Compound; Space group; Theory; Reflectivity at 450 nm [%]; Reflectivity at 550 nm [%]; Reflectivity at 633 nm [%]; Reflectivity at 650 nm [%]
orthorhombic AuPt2Zn8; Immm, No. 71; r2SCAN meta-GGA; 53; 69; 76; 77
trigonal Cu3Hf2In2Ni; P3m1, No. 156; r2SCAN meta-GGA; 47; 51; 48; 47
rhombohedral Ca2CuNi; R3m, No. 160; r2SCAN+rVV10; 52; 49; 51; 53
tetragonal LaRh2SiZn; P4/nmm, No. 129; r2SCAN meta-GGA; 51; 53; 53; 53
tetragonal Al6Au2Ba2Ge3; I4mm, No. 107; r2SCAN meta-GGA; 51; 51; 45; 44
orthorhombic BaInNi2; Pmma, No. 51; r2SCAN meta-GGA; 52; 53; 53; 53
orthorhombic Ba3Bi7Pd2; Cmmm, No. 65; r2SCAN+rVV10; 53; 56; 58; 58
tetragonal Cu5FeGa2; P4/mmm, No. 123; r2SCAN meta-GGA; 57; 63; 67; 68